Ga2O3 (amorphous), Ga atom (neighbours O at 1.84, 1.86, 1.87 and 1.87 Å; nearest metal Ga at 2.89 Å; 6.69 Å from the defect) at an O vacancy holding one H (charge 0; as H on metal; the missing O was bonded to 3 Ga; nearest metals Ga at 2.0 Å, Ga at 2.1 Å, Ga at 2.1 Å, Ga at 3.0 Å and Ga at 3.2 Å) | r2SCAN (remark: not checked against measurements; a learned potential made the glass; this method's Ga and In couplings were 30 to 70% too small in two measured radicals; the isotropic part lacks core polarization; this form is never the stable one in HSE06) | isotropic ⁶⁹Ga hyperfine coupling 70.0 MHz | principal ⁶⁹Ga hyperfine value (smallest in size) 67.7 MHz | principal ⁶⁹Ga hyperfine value (middle in size) 67.9 MHz | principal ⁶⁹Ga hyperfine value (largest in size) 74.5 MHz
amorphous gallium-zinc oxide (1:2 Ga:Zn), Ga atom (neighbours O at 1.83, 1.89 and 1.93 Å; nearest metal Zn at 2.74 Å; 2.14 Å from the defect) with the most spin in its sphere at an O vacancy holding one H (charge 0; as H on metal; the missing O was bonded to 2 Ga and 1 Zn; nearest metals Zn at 1.7 Å, Ga at 2.1 Å, Ga at 2.1 Å, Ga at 3.4 Å and Zn at 3.4 Å) | r2SCAN (remark: not checked against measurements; a learned potential made the glass; it may ionize in a larger cell; this method's Ga and In couplings were 30 to 70% too small in two measured radicals; the isotropic part lacks core polarization; this form is never the stable one in HSE06) | isotropic ⁶⁹Ga hyperfine coupling 3187 MHz | principal ⁶⁹Ga hyperfine value (smallest in size) 3116 MHz | principal ⁶⁹Ga hyperfine value (middle in size) 3118 MHz | principal ⁶⁹Ga hyperfine value (largest in size) 3327 MHz
amorphous Ga-Zn oxide (Ga:Zn = 1:1), Ga atom (neighbours O at 1.80, 1.84, 1.87 and 1.91 Å; nearest metal Zn at 3.09 Å; 4.81 Å from the defect) at an O vacancy holding one H (charge 0; as H on metal; the missing O was bonded to 3 Ga; nearest metals Ga at 1.6 Å, Ga at 2.0 Å, Ga at 2.1 Å, Zn at 3.2 Å and Zn at 3.3 Å) | LAK on r2SCAN geometries (remark: not checked against measurements; a learned potential made the glass; it may ionize in a larger cell; the isotropic part lacks core polarization; this form is never the stable one in HSE06) | isotropic ⁶⁹Ga hyperfine coupling 33.5 MHz | principal ⁶⁹Ga hyperfine value (smallest in size) 31.5 MHz | principal ⁶⁹Ga hyperfine value (middle in size) 31.8 MHz | principal ⁶⁹Ga hyperfine value (largest in size) 37.1 MHz
amorphous Ga-Zn oxide (Ga:Zn = 5:1), Ga atom (neighbours O at 1.79, 1.82, 1.89 and 1.90 Å; nearest metal Ga at 2.89 Å; 4.61 Å from the defect) at an O vacancy with two H 2.3 and 2.4 Å away (charge +1; as H2; the missing O was bonded to 3 Ga; the metals nearest to the vacant site are Ga at 1.7 Å, Ga at 2.6 Å, Ga at 2.8 Å, Ga at 2.9 Å and Ga at 3.4 Å) | r2SCAN (remark: not checked against measurements; a learned potential made the glass; this method's Ga and In couplings were 30 to 70% too small in two measured radicals; the isotropic part lacks core polarization; this form is never the stable one in HSE06) | isotropic ⁶⁹Ga hyperfine coupling 23.2 MHz | principal ⁶⁹Ga hyperfine value (smallest in size) 22.4 MHz | principal ⁶⁹Ga hyperfine value (middle in size) 22.7 MHz | principal ⁶⁹Ga hyperfine value (largest in size) 24.5 MHz
amorphous gallium-zinc oxide (2:1 Ga:Zn), Ga atom (neighbours O at 1.86, 1.91 and 1.92 Å; nearest metal Ga at 2.92 Å; 2.04 Å from the defect) with the most spin in its sphere at an O vacancy holding one H (charge 0; as H on metal; the missing O was bonded to 2 Ga and 1 Zn; nearest metals Ga at 1.8 Å, Ga at 2.0 Å, Zn at 2.4 Å, Ga at 3.6 Å and Ga at 3.6 Å) | LAK on r2SCAN geometries (remark: not checked against measurements; a learned potential made the glass; it may ionize in a larger cell; the isotropic part lacks core polarization; this form is never the stable one in HSE06) | isotropic ⁶⁹Ga hyperfine coupling 4238 MHz | principal ⁶⁹Ga hyperfine value (smallest in size) 4164 MHz | principal ⁶⁹Ga hyperfine value (middle in size) 4167 MHz | principal ⁶⁹Ga hyperfine value (largest in size) 4385 MHz
amorphous In-Ga-Zn-O (In:Ga:Zn = 1:4:1), Ga atom (neighbours O at 1.83, 1.87, 1.88 and 1.90 Å; nearest metal In at 3.11 Å; 6.9 Å from the defect) at an O vacancy holding one H (charge 0; as H on metal; the missing O was bonded to 1 In and 2 Ga; nearest metals Ga at 1.7 Å, Ga at 2.1 Å, In at 3.0 Å, Ga at 3.2 Å and Ga at 3.3 Å) | LAK on r2SCAN geometries (remark: not checked against measurements; a learned potential made the glass; it may ionize in a larger cell; the isotropic part lacks core polarization; this form is never the stable one in HSE06) | isotropic ⁶⁹Ga hyperfine coupling 111 MHz | principal ⁶⁹Ga hyperfine value (smallest in size) 108 MHz | principal ⁶⁹Ga hyperfine value (middle in size) 109 MHz | principal ⁶⁹Ga hyperfine value (largest in size) 117 MHz
amorphous InGaZnO4 of low density (5.53 g/cm³), Ga atom (neighbours O at 1.87, 1.92, 1.96 and 2.01 Å; nearest metal Zn at 2.76 Å; 2.02 Å from the defect) with the most spin in its sphere at an O vacancy with one H 2.6 Å away (charge 0; as H on metal; the missing O was bonded to 1 Ga and 3 Zn; the metals nearest to the vacant site are Ga at 2.0 Å, Zn at 2.3 Å, Zn at 2.6 Å, Zn at 2.8 Å and Zn at 3.3 Å) | LAK on r2SCAN geometries (remark: not checked against measurements; a learned potential made the glass; the structure isn't a minimum in HSE06; it may ionize in a larger cell; the isotropic part lacks core polarization; this form is never the stable one in HSE06) | isotropic ⁶⁹Ga hyperfine coupling 1439 MHz | principal ⁶⁹Ga hyperfine value (smallest in size) 1396 MHz | principal ⁶⁹Ga hyperfine value (middle in size) 1399 MHz | principal ⁶⁹Ga hyperfine value (largest in size) 1523 MHz
amorphous In-Ga-Zn oxide (In:Ga:Zn = 2:3:1), Ga atom (neighbours O at 1.83, 1.84 and 1.90 Å; nearest metal Zn at 2.91 Å; 1.83 Å from the defect) with the most spin in its sphere at an O vacancy (charge +1; the missing O was bonded to 1 In and 2 Ga; nearest metals Ga at 1.8 Å, In at 2.0 Å, Ga at 2.2 Å, Zn at 3.0 Å and In at 3.2 Å) | LAK on r2SCAN geometries (remark: not checked against measurements; a learned potential made the glass; the isotropic part lacks core polarization; this form is never the stable one in HSE06) | isotropic ⁶⁹Ga hyperfine coupling 1313 MHz | principal ⁶⁹Ga hyperfine value (smallest in size) 1241 MHz | principal ⁶⁹Ga hyperfine value (middle in size) 1246 MHz | principal ⁶⁹Ga hyperfine value (largest in size) 1452 MHz
amorphous indium-gallium oxide (1:2 In:Ga), Ga atom (neighbours O at 1.81, 1.84, 1.86 and 1.87 Å; nearest metal Ga at 2.93 Å; 7.22 Å from the defect) at an O vacancy holding one H (charge 0; as H on metal; the missing O was bonded to 4 Ga; nearest metals Ga at 1.7 Å, Ga at 2.0 Å, Ga at 2.1 Å, Ga at 2.1 Å and Ga at 3.3 Å) | LAK on r2SCAN geometries (remark: not checked against measurements; a learned potential made the glass; the isotropic part lacks core polarization; this form is never the stable one in HSE06) | isotropic ⁶⁹Ga hyperfine coupling 49.7 MHz | principal ⁶⁹Ga hyperfine value (smallest in size) 46.9 MHz | principal ⁶⁹Ga hyperfine value (middle in size) 47.1 MHz | principal ⁶⁹Ga hyperfine value (largest in size) 55.1 MHz
amorphous Ga-Zn oxide (Ga:Zn = 1:5), Ga atom (neighbours O at 1.82, 1.86 and 1.93 Å; nearest metal Zn at 2.57 Å; 1.89 Å from the defect) with the most spin in its sphere at an O vacancy holding one H (charge 0; as H on metal; the missing O was bonded to 1 Ga and 2 Zn; nearest metals Zn at 1.6 Å, Ga at 1.9 Å, Zn at 1.9 Å, Zn at 3.1 Å and Zn at 3.5 Å) | LAK on r2SCAN geometries (remark: not checked against measurements; a learned potential made the glass; it may ionize in a larger cell; the isotropic part lacks core polarization; this form is never the stable one in HSE06) | isotropic ⁶⁹Ga hyperfine coupling 2174 MHz | principal ⁶⁹Ga hyperfine value (smallest in size) 2092 MHz | principal ⁶⁹Ga hyperfine value (middle in size) 2095 MHz | principal ⁶⁹Ga hyperfine value (largest in size) 2335 MHz
amorphous In-Ga-Zn-O (In:Ga:Zn = 1:3:6), metal with the most spin at an O vacancy holding one H (charge 0; with one electron trapped on metals) | r2SCAN (remark: not checked against measurements; a learned potential made the glass; this method's Ga and In couplings were 30 to 70% too small in two measured radicals; the isotropic part lacks core polarization; such forms are almost never the stable ones; some sites may ionize in a larger cell) | isotropic ⁶⁹Ga hyperfine coupling (mean over 16 sites where that is Ga) 1909 MHz | isotropic ⁶⁹Ga hyperfine coupling (lowest of 16 sites where that is Ga) 1009 MHz | isotropic ⁶⁹Ga hyperfine coupling (highest of 16 sites where that is Ga) 3758 MHz | scatter (1σ) of the isotropic ⁶⁹Ga hyperfine coupling (over 16 sites where that is Ga) 737 MHz | isotropic ⁶⁹Ga hyperfine coupling (mean over the 13 sites where it's bonded to 3 O) 1982 MHz | isotropic ⁶⁹Ga hyperfine coupling (mean over the 3 sites where it's bonded to 3 O and 1 H) 1596 MHz
amorphous In-Ga-Zn oxide (In:Ga:Zn = 1:2:1), Ga atom (neighbours O at 1.78, 1.79 and 1.89 Å; nearest metal Zn at 2.73 Å; 1.83 Å from the defect) at an O vacancy with one H 3.8 Å away (charge 0; as H on metal; the missing O was bonded to 1 In and 2 Ga; the metals nearest to the vacant site are In at 1.5 Å, Ga at 1.8 Å, Zn at 2.3 Å, Ga at 2.8 Å and Zn at 3.7 Å) | LAK on r2SCAN geometries (remark: not checked against measurements; a learned potential made the glass; the isotropic part lacks core polarization; this form is never the stable one in HSE06) | isotropic ⁶⁹Ga hyperfine coupling 444 MHz | principal ⁶⁹Ga hyperfine value (smallest in size) 390 MHz | principal ⁶⁹Ga hyperfine value (middle in size) 395 MHz | principal ⁶⁹Ga hyperfine value (largest in size) 546 MHz
amorphous indium-gallium oxide (1:1 In:Ga), Ga atom (neighbours O at 1.79, 1.83 and 1.84 Å; nearest metal Ga at 2.75 Å; 2.03 Å from the defect) at an O vacancy holding one H (charge 0; as H on metal; the missing O was bonded to 1 In and 2 Ga; nearest metals Ga at 2.0 Å, Ga at 2.3 Å, In at 2.4 Å, In at 2.7 Å and In at 3.5 Å) | r2SCAN (remark: not checked against measurements; a learned potential made the glass; this method's Ga and In couplings were 30 to 70% too small in two measured radicals; the isotropic part lacks core polarization; this form is never the stable one in HSE06) | isotropic ⁶⁹Ga hyperfine coupling 663 MHz | principal ⁶⁹Ga hyperfine value (smallest in size) 608 MHz | principal ⁶⁹Ga hyperfine value (middle in size) 616 MHz | principal ⁶⁹Ga hyperfine value (largest in size) 764 MHz